Compound, Space group, System, Method, Remark, Result
NiCu₂, "Fmmm, #69", -, EAM (force field), -, mean atomic volume 11.5 A^3/atom
PtNiCuAl₃, "I4/mmm, #139", "neutral aluminum antisite on the copper site, 24-atom host supercell", DFT-PBE, -, electronic DOS in a window of about ±0.4 eV centered on the Fermi energy 0.253 states/eV per atom
Fe2RuPb, Fm-3m, -, DFT-PBEsol, -, electronic DOS in a window of about ±0.2 eV centered on the Fermi energy 1.146 states/eV per atom; ⟨vF⟩ 2.933 10⁵ m/s; electron spin polarization in an energy window around EF -51.49 %; largest on-site spin moment 2.366 Bohr magnetons
NiCo₂S₄, "I4₁/amd, #141", "neutral sulfur antisite on the nickel site, 28-atom host supercell", revTPSS, -, electronic DOS in a window of about ±0.4 eV centered on the Fermi energy 0.507 states/eV per atom
AlInN₂, "P3m1, #156", -, PET-MAD-S 1.6 (machine-learned potential), doubtful: the cell and its end members may not have kept one structure, "energy of mixing ΔE_mix (reference states: AlN and InN, both in space group P63mc) 119.0 meV per atom"
Hf₂TaS₅Se, "Cm, #8", "sheet, thickness 1 layer", DFT (LDA), -, electronic DOS in a window of about ±0.2 eV centered on the Fermi energy 0.300 states/eV per atom
HfZrO₄ (001), "P2₁/c, #14", 5.3 Å thick film, DFT-PBE, -, IP 6.70 eV
W₂MoSi₆ (100), "C2/m, #12", 11.8 Å thick film, revPBE, -, WF 4.66 eV
NbWMo₂S₈, "P1, #1", "sulfur-site arsenic (site 5 of 8), 1 of 24 replaced", GFN1-xTB (tight binding), -, electronic DOS in a window of about ±0.4 eV centered on the Fermi energy 0.462 states/eV per atom
WMoSi₄, "P2₁/m, #11", -, DFT-PBE, -, mean atomic volume 13.6 A^3/atom
SrLaI₄ (001), "C2/c, #15", 9.3 Å thick film, DFT-PBEsol, doubtful, WF 2.32 eV
vacancy-ordered double perovskite Cs2SnCl6, Fm-3m, "(110) surface, 14.6 Å film", PBEsol+D3(BJ), doubtful: it includes the strain energy of another functional's geometry, surface energy per unit area 0.28 J m⁻²
Sn₂SSe, "Pmc2₁, #26", "sheet, thickness 1 layer", rev-vdW-DF2, -, electron affinity (EA) 3.43 eV
Ag₂In₅ (001), "C2/m, #12", 21.3 Å thick film, DFT-PBEsol, -, nearest-neighbor distance averaged over all atoms 2.969 Å; separation of the film's two opposite outermost atomic planes 20.35 Å; shortest interatomic distance 2.853 Å
Y₂Sc₃N₅, -, "(100) film, thickness ≈ 10 Å, indexed as {211} in the underlying cubic cell, Lu substituted for the outermost Y", DFT-PBEsol, -, calculated band gap 0.22 eV
BaFe₂PAs, "I4mm, #107", "barium-site cesium, 1 of 5 replaced", vdW-DF-cx, doubtful: it includes the strain energy of another functional's geometry, energy of substitution 1.93 eV